DFT results

orthorhombic Ba3NaNd3O20Si6 (Ama2)
functional: HSE06 hybrid DFT
remark: 4f levels left out
computed band gap: 6.3 eV

trigonal CrGdO6Te (P-31c)
functional: r2SCAN+U
gap slope with pressure: 19.5 meV/GPa
computed gap slope with log volume: -3.01 eV
log moment slope with log volume: 0.06
hydrostatic bulk modulus: 154 GPa

cubic CoMn5S8 (cobalt manganese sulfide) (F-43m)
functional: r2SCAN meta-GGA
volume: 18 Å³/atom

orthorhombic AuGeSi (Pmm2)
functional: r2SCAN meta-GGA
electrons per atom (filled shells, Au 5d): 9.6
band centre from the Fermi level (filled shells, Au 5d): -4.36 eV
electrons per atom (filled shells, Ge 4s): 1.4
band centre from the Fermi level (filled shells, Ge 4s): -8.89 eV
electrons per atom (filled shells, Ge 4p): 2.7
band centre from the Fermi level (filled shells, Ge 4p): -3.30 eV

monoclinic BrF2GeRb (P2_1/m)
functional: r2SCAN+rVV10
field gradient Vzz (Rb): 2.47 ×10²¹ V/m²
field gradient's asymmetry (Rb): 0.34
quadrupole coupling size (Rb): 7.99 MHz
highest NQR line (Rb): 4.07 MHz
field gradient Vzz (Ge): -17.5 ×10²¹ V/m²
field gradient's asymmetry (Ge): 0.34

RbK3ZnSb2 (P63/mmc)
functional: HSE06 hybrid DFT
computed band gap: 1.6 eV

rhombohedral BBe2F2KO3 (R32)
functional: r2SCAN shifted to the HSE06 gap
refractive index at long wavelengths: 1.46
electronic permittivity: 2.13
refractive index at 589 nm: 1.47
birefringence at long wavelengths: 0.045
birefringence at 589 nm: 0.046
Abbe number: 100
measured: refractive index 1.41 (at 400 nm, along c), size of the birefringence 0.0848 (single crystal, at 546 nm)

tetragonal La2Pd3PtP4 (lanthanum palladium platinum phosphide) (P-4m2)
functional: r2SCAN meta-GGA
energy of formation: -1.1 eV/atom

CeGd3S4 (C2/m)
functional: r2SCAN meta-GGA
site moments (Ce): -1.01 μB

VCoAs (Pnma)
functional: r2SCAN meta-GGA
nearest neighbours (Co–As): 2.30 Å
nearest neighbours (V–As): 2.53 Å

triclinic Rb5Ni2O4 (rubidium nickel oxide) (P-1)
functional: r2SCAN meta-GGA
mean Bader basin volume (Rb): 26.9 Å³
mean Bader basin volume (Ni): 20.6 Å³
mean Bader basin volume (O): 18.0 Å³

monoclinic AuClTe (P2_1/c)
functional: r2SCAN+rVV10
energy above hull: 0.0 meV/atom
cohesive energy: 2.94 eV/atom
density: 7.42 g/cm³
formation energy with spin-orbit coupling: -0.391 eV/atom